{"formula": "cubic RbGaH4", "sg": "F-43m, No. 216", "xc": "r²SCAN", "volume [Å³/atom]": 17.9}
{"formula": "cubic NiIr7", "sg": "Fm-3m, No. 225", "xc": "r2SCAN+rVV10", "volume [Å³/atom]": 13.8}